DFT results

3C-carborundum / GFN1-xTB (tight binding) / energy relative to the P3m1 structure -678.6 meV/atom
rock salt zinc monosulfide / LDA (remark: doubtful: it includes the strain energy of another functional's geometry) / energy relative to the P3m1 structure 271.8 meV/atom